We ran r2SCAN meta-GGA on Si on Ta's site in Ta in P42/mnm (the lowest of the inequivalent sites) (remark: not checked against measurements) and found that its solution energy (against bulk Si) is -1.36 eV.
When the product complex of the vapor-phase ligand redistribution ZrCl4 + Si2H6 → ZrHCl3 + SiH3SiH2Cl (singlet) is calculated with ωB97X-D3(BJ), the Zr-Cl distance (bond that the reaction breaks) is 2.76 Å, the Zr-Cl Mayer bond order (bond that the reaction breaks) is 0.34, the Si-H distance (bond that the reaction breaks) is 2.43 Å, the Si-H Mayer bond order (bond that the reaction breaks) is 0.07, the Zr-H distance (bond that the reaction forms) is 1.87 Å and the Zr-H Mayer bond order (bond that the reaction forms) is 0.79.
When the gas-phase EI fragmentation pathway CoHF + e⁻ → CoH + F⁺ + 2e⁻ is calculated with PBE0-D3(BJ)//ωB97X-D3(BJ) (remark: not checked against measurements), the thermochemical threshold energy at 0 K is 22.36 eV.
We ran ωB97M-V/SMD//B3LYP-D4 with 12 explicit outer waters on [Ti(C2H4NO2)(OH)3(H2O)] dissolved in water (octahedral, singlet, ligand bound by 1 O on N and 1 carbonyl O, protonated at amide N; ligand, in any protonation state: acetohydroxamate) and found that its total intrinsic atomic orbital charge on the outer waters is 0.07 e.
We ran RPBE on interstitial O at the (8 -9 1 5)/(4 -3 -1 -15) asymmetric grain boundary (86°) of hcp Ru (site ranked 136 of 143 from the most stable by a learned potential, 0.97 solute atoms per nm²) (remark: not checked against measurements) and found that its segregation energy from its most stable site in bulk Ru (negative if bound) is -0.13 eV.
We ran r2SCAN meta-GGA on molybdenum interstitial in amorphous Ga2O3 (mean over cells' lowest sites) (remark: not checked against measurements; a learned potential made the glass) and found that its transition level above valence band (+5/+4) is 0.62 eV and its transition level above valence band (+4/+3) is 1.33 eV.
We ran ωB97M(2)//PBE0-D3(BJ) on the gas-phase reaction ZrCp2Me2 → ZrCpMe2 + Cp (remark: not checked against measurements) and found that its bond dissociation enthalpy at 298 K is 446.8 kJ/mol.
We ran r2SCAN+rVV10 on the reaction PH* → P* + H* (decomposition of an adsorbed fragment; the group's H moves to a surface Si atom that is two bonds from its site) bridging the two atoms of one dimer (Si and Si) on otherwise clean Si0.5Ge0.5(001)-2×1, strained to the lattice of Si (−2.0%) (2.36 nm² cell) (remark: one random arrangement of the alloy) and found that its zero-point correction to the activation barrier is -0.09 eV.
When the (V_{O}–V_{Si}) defect complex in zircon-type ZrSiO4 (in its lowest form at each charge) is calculated with DD-r2SCAN (remark: not checked against measurements), the relaxation volume (charge -3, Fermi level at the valence band top) is 8.6 Å³ and the relaxation volume (charge -3, Fermi level at the conduction band bottom) is -4.3 Å³.
We ran r2SCAN+rVV10 on a free-standing (111) film of 5 cation layers cut from monoclinic (P21/c) HfO2 (1×2 cell, bare) (remark: not checked against measurements) and found that its mean bond length in cation layer 1 (counted from the surface, mean of both faces) is 2.100 Å, its mean bond length in cation layer 2 (counted from the surface, mean of both faces) is 2.122 Å and its mean bond length in cation layer 3 (counted from the surface, mean of both faces) is 2.123 Å.
When an SnS-type monolayer of SnTe (at -1% biaxial strain, in a form with the polar displacement turned along the zigzag axis, on the polar form's lattice) is calculated with r2SCAN+rVV10 (remark: not checked against measurements), the energy relative to the polar form is 5.53 meV per 4-atom cell.
We ran r2SCAN+rVV10//rev-vdW-DF2 on surface-bound TiF3 on aluminum-terminated Al3Ti(110) (remark: the same calculation in rev-vdW-DF2 missed its lab check on binding energies; may include the slab's own magnetism) and found that its harmonic free energy of adsorption at 10 Pa (200 °C) is -1.36 eV, its harmonic free energy of adsorption at 10 Pa (300 °C) is -1.08 eV and its harmonic free energy of adsorption at 10 Pa (400 °C) is -0.80 eV.
We ran a collision-limit estimate on ωB97M(2)//PBE0-D3(BJ) with Lindemann falloff on the gas-phase reaction CH3NCCH2 → CH2CN + CH3 (remark: not checked against measurements) and found that its log10 of an upper bound on the rate constant in s⁻¹ (300 °C, in 100 Pa of N2) is -4.1.
We ran RPBE//rev-vdW-DF2 on the (CH3)3CN(ads) layer on MoSi2(110) (tetragonal phase, Mo/Si-term.) (1.61 nm² cell) (remark: not checked against measurements; a forced packing, past saturation) and found that its mean formation energy per adsorbate (3.7 per nm², against CH4(g), NH3(g) and H2(g)) is 4.59 eV.
We ran PBE0-D3(BJ)//ωB97X-D3(BJ) on gaseous HfF(NH2) (name: amidofluorohafnium) (remark: not checked against measurements) and found that its anion vertical detachment energy is 0.70 eV.
We ran PBEsol on HSE06 geometries on Ga_{N} in wurtzite GaN (charge 0, spin 1, about C3v symmetry, nucleus: Ga with 3 N at 1.92 to 1.94 Å and 1 Ga at 2.30 Å, 2.3 Å from the atom with the most spin, mean of 3 alike) (remark: the isotropic part lacks core polarization) and found that its isotropic ⁶⁹Ga hyperfine coupling a is 236 MHz and its axial ⁶⁹Ga hyperfine coupling b (A∥ = a + 2b) is 31.6 MHz.